DFT results

Pb-doped CaTiO3 perovskite (1 Pb replacing Ca per 8 f.u.) (stress-free, space group Pm, pseudocubic axes a ≤ b ≤ c) was studied in GGA-PBEsol (remark: not checked against measurements; the perovskite cell's tilts and polarity may come from its cation order), where its average bond angle at the anions bridging octahedra equals 155.4 deg and its maximum deviation from 90° of the angles between lattice vectors equals 0.8 deg.